DFT results

At the DFT (PBE) level, ordered OsGe$_{0.25}$Si$_{0.75}$ (R3) (-3% biaxial strain in the (11-20) plane) (remark: doubtful: the gap is so narrow that the bands may be inverted) shows a mean electron effective mass of 0.78 m_e.

At the GFN1-xTB (tight binding) level, ordered W$_{0.5}$Mo$_{0.5}$S$_{0.5}$Se$_{1.5}$ (P3m1) (+1.5% shear strain between [1-100] and [11-20]) (remark: doubtful) shows a mean electron effective mass of 0.87 m_e.

Measurements on unstrained ZnO (P63mc) find a band gap of 3.25 eV. According to HSE06@PBE, rock-salt ZnO (Fm-3m) (+4.5% biaxial strain in the (001) plane, other dimensions held) has a computed smallest direct gap of 2.613 eV.

According to DFT (PBE), Hf3ZrO8 (P-4m2) (+1% biaxial strain in the (110) plane) has an energy relative to the unstrained cell of 2.333 meV/atom and a mean in-plane stress, positive in tension of 3.596 GPa.